Task: estimate the r²SCAN result for CsNa2FeAs2 (C2/m, monoclinic).
Answer: D_calc 3.80 g/cm^3 and cohesive energy 2.58 eV atom⁻¹

Q: What does r²SCAN give for LaHgAlTe4 (I222, orthorhombic)?
A: The D_calc is 6.41 g/cm^3, the decomposition energy (negative if stable) is 72 meV atom⁻¹ and the cohesive energy is 3.31 eV atom⁻¹.

In experiments on La5Si3 (I4/mcm), the density is 5.828 g/cm³ (X-ray).
Q: What does GGA-PBE give for La5Si3 (I4/mcm)?
A: The D_calc is 5.79 g/cm^3, the decomposition energy (negative if stable) is -11 meV atom⁻¹, the cohesive energy is 4.96 eV atom⁻¹ and the density of states at the Fermi level is 1.08 per eV per atom.

In the lab, KIrO3 (KSbO3 type, Pn-3) shows a density of 6.5 g/cm³.
Task: estimate the r²SCAN result for KIrO3 (Cmcm, orthorhombic).
Answer: D_calc 7.17 g/cm^3, decomposition energy (negative if stable) 23 meV atom⁻¹ and cohesive energy 4.50 eV atom⁻¹